[PBE0-D3(BJ)] gas-phase reaction SiH3I → SiH3 + I: d_reactant(Si-I), leaving ligand = 2.440 Å, total Mayer-Wiberg bond order to the leaving ligand = 1.01, relaxed force constant (1/compliance constant) of the scissile bond = 189 N/m, sum of Bader atomic charges over the leaving ligand in the reactant = -0.62 e, De to unrelaxed fragments = 338 kJ mol⁻¹